* OH-terminated amorphous InGaZnO$_4$ (6.9 OH nm⁻²), (dimethylamino)trimethylsilane adsorbed, surface cell area 1.16 nm²: r²SCAN+rVV10 (remark: one patch of a glass that a learned potential made; the slab has a lower form) closest approach of the molecule's N to any surface H atom 1.63 Å, net Bader charge of the adsorbed molecule 0.09 e
* non-crystalline Si$_3$N$_4$ with 4.3 surface NH$_2$ and 4.3 surface NH per square nanometer, (cyclopentadienyl)tris(dimethylamido)zirconium adsorbed, surface cell area 1.16 nm²: r²SCAN+rVV10 (remark: one patch of a glass that a learned potential made; the slab has a lower form) closest approach of the molecule's N to any surface H atom 2.10 Å, net Bader charge of the adsorbed molecule 0.00 e
* OH-terminated amorphous Ta$_2$O$_5$ (4.7 OH nm⁻²), tetrakis(dimethylamido)hafnium adsorbed on a full inhibitor layer of bis(dimethylamino)dimethylsilane (bound by SiMe2(NMe2)2 + H* → SiC4H12N* + C2H7N; 3.1 per nm²), less one molecule per cell,, surface cell area 1.27 nm²: r²SCAN+rVV10 (remark: one patch of a glass that a learned potential made; the slab has a lower form) closest approach of the molecule's N to any surface H atom 1.56 Å, precursor Hf height relative to the top of the undisturbed layer (highest heavy atom) -0.9 Å, net Bader charge of the adsorbed molecule 0.13 e
* OH-terminated amorphous SiO$_2$ (4.1 OH nm⁻²), trimethylamine adsorbed, surface cell area 1.45 nm²: r²SCAN+rVV10 (remark: one patch of a glass that a learned potential made; the slab has a lower form) closest approach of the molecule's N to any surface H atom 1.41 Å, net Bader charge of the adsorbed molecule 0.15 e